Q: What does DFT (r2SCAN) give for Ba1 Ca1 H1 Sb1 in P6_3mc?
A: The G_Hill is 14.47 GPa, the Young's modulus (Voigt–Reuss–Hill average) is 37.01 GPa, the elastic stiffness constant C11 is 49.76 GPa, the elastic stiffness constant C12 is 21.26 GPa and the elastic stiffness constant C13 is 20.80 GPa.